Simulation summary

| compound | space group | case | theory | remark | result |
|---|---|---|---|---|---|
| Pd3Sn | I4/mmm | (100) slab, 8.1 Å film | PBEsol | - | density of states within about 0.2 eV of the Fermi level 0.503 states/eV per atom |
| RbLi2InCl6 | R-3 | neutral In self-interstitial, 30-atom cell | LDA | - | net spin moment of the cell 1 μB; largest spin moment on one atom 0.398 μB |
| ordered Mg0.25Cd0.75Te | I-42m | - | r2SCAN | - | lattice constant a 6.533 Å; lattice constant c 13.07 Å |
| Zn3Mo2O9 | P21/m | - | rVV10 | - | calculated widest gap near the Fermi level 2.919 eV; calculated gap between filled and empty levels 2.919 eV |
| IrIn2 | Fm-3m | neutral Ir interstitial, 24-atom cell, Ir-rich | LAK | doubtful: it includes the strain energy of another functional's geometry | defect formation energy 0.0 eV |
| PtTa2S6 | C2/m | Se incorporated on the S sublattice (site 2 of 3), 1 in 18 | r2SCAN | - | density of states within about 0.4 eV of the Fermi level 0.101 states/eV per atom |
| Y3Ru2Ni | P4/mmm | (101) surface, 9.6 Å film | r2SCAN | - | surface energy 1.9 J/m² |
| SrMgSe2 | R-3m | (11-20) slab, 10.3 Å film | r²SCAN+SOC | - | surface energy 0.7 J/m² |
| β-InSe | P63/mmc | C substituting for Se, 1 in 16 | r²SCAN+D3(BJ) | - | substitution energy 5.1 eV |
| YAgS2 | P3m1 | (11-20) slab, 8.0 Å film | HSE06 | - | electron affinity 2.5 eV |
| CuIrS2 | P21/m | (010) slab, 12.5 Å film | PET-OMat-S (machine-learned potential) | - | surface energy 0.9 J/m² |
| Cu2GaAsSe4 | I-42m | (100) slab, 5.7 Å film | HSE06 | - | calculated band gap 0.5 eV |
| CaMg2S3 | P-3m1 | neutral Mg self-interstitial, 24-atom cell | r2SCAN | doubtful: the moment doesn't fit the electron count, so bands are partly filled on this k-mesh | net spin moment of the cell 1.778 μB; largest spin moment on one atom 0.194 μB |
| hexagonal GaTe | P63/mmc | Co incorporated on the Te sublattice, 1 in 16 | r²SCAN+rVV10 | - | net spin moment of the cell 1.005 μB; largest spin moment on one atom 1.732 μB |
| Co4PdAl5 | P4/mmm | - | MACE-MPA-0 (machine-learned potential) | - | elastic constant C44 115.6 GPa; Poisson's ratio (Hill average) 0.284; longitudinal speed of sound in a polycrystal 6.836 km/s; transverse speed of sound in a polycrystal 3.752 km/s; elastic Debye temperature 542.1 K |
| Ni4Cu4AlIn5 | Amm2 | - | r²SCAN+rVV10 | doubtful: it includes the strain energy of another functional's geometry | energy of mixing from Ni2Cu2Al3 and Ni2Cu2In3 in the I4mm structure 22.79 meV/atom |